Calculated properties

At the DFT-LDA level, an orthorhombic CoTiSi(100) slab (Pnma) (6.1 Å thick film) shows a density of states within about 0.2 eV of the Fermi level of 0.905 states/eV per atom. At the DFT-LDA level, a trigonal NbTaC(11-20) slab (P3m1) (4.7 Å thick film) shows a density of states within about 0.2 eV of the Fermi level of 0.798 states/eV per atom.